Calculated properties

cubic BN, Znᵢ, electrically neutral / HSE06 hybrid DFT (remark: from a small supercell, whose images affect the defect strongly) / distance between Zn and its nearest N neighbour: 1.78 Å / radial force constant of the shortest Zn–N pair: 23.0 eV/Å² / interatomic distance r_Zn–N (2nd nearest N): 1.79 Å / radial Zn–N force constant k_r (2nd closest neighbouring N atom): 21.5 eV/Å² / separation between zinc and its 3rd closest neighbouring nitrogen atom: 1.81 Å / Zn–N stretching force constant for the 3rd nearest N atom: 19.4 eV/Å²